r2SCAN predicts that tetragonal ordered In0.5Al0.5Te [I4/mcm] has a density of 5.27 g/cm³, an energy above competing phases of 8 meV/atom and a cohesive energy of 3.10 eV/atom.
r2SCAN+rVV10 predicts that monoclinic O4Ru [C2/c] has a density of 3.82 g/cm³, an energy above competing phases of 89 meV/atom and a cohesive energy of 4.30 eV/atom. In experiments on it, the density is 3.29 g/cm³ (monoclinic, 298 K).
r2SCAN gives tetragonal CuMg4 [I4/m] a density of 2.75 g/cm³, an energy above competing phases of 44 meV/atom, a cohesive energy of 2.16 eV/atom and a states at Fermi level of 0.30 per eV per atom.
r2SCAN gives orthorhombic Ir2NbTi3 [Pmmm] a density of 11.03 g/cm³, an energy above competing phases of 66 meV/atom, a cohesive energy of 6.46 eV/atom and a states at Fermi level of 0.70 per eV per atom.
r2SCAN predicts that TiCoB3 [Cmcm] has a density of 5.66 g/cm³, an energy above competing phases of 34 meV/atom, a cohesive energy of 6.35 eV/atom and a states at Fermi level of 0.18 per eV per atom.
r2SCAN gives Bi3InO6 [R-3] a density of 8.41 g/cm³, an energy above competing phases of 59 meV/atom and a cohesive energy of 4.00 eV/atom.
PBEsol predicts that cubic InPd [Pm-3m] has a density of 10.73 g/cm³, an energy above competing phases of 9 meV/atom and a states at Fermi level of 0.34 per eV per atom.
r2SCAN gives hexagonal BaPd2Zn3 [P6/mmm] a density of 7.73 g/cm³, an energy above competing phases of 44 meV/atom, a cohesive energy of 2.93 eV/atom and a states at Fermi level of 0.50 per eV per atom.